| formula | space group | case | method | remark | computed lowest direct band-gap energy E_dir [eV] |
|---|---|---|---|---|---|
| AlBN2 | P-4m2 | at 10 GPa | r2SCAN-L | - | 3.432 |
| Na2MoO2S2 | C2/c | - | HISS | doubtful: it relaxed to a cell whose proportions differ from the given one's by over 8% | 3.437 |
| tetragonal ordered ZnSe0.125Te0.875 | P-4m2, No. 115 | - | HSE06 hybrid DFT | - | 2.131 |
| rhombohedral Cd4BeTe5 | R3m, No. 160 | [0001] axis strained uniaxially by +2% | r2SCAN meta-GGA | - | 1.259 |